Calculated properties

PdSiTe3 [C2/m] was studied in r²SCAN+rVV10, where its stiffness matrix element C46 equals 3.5 GPa.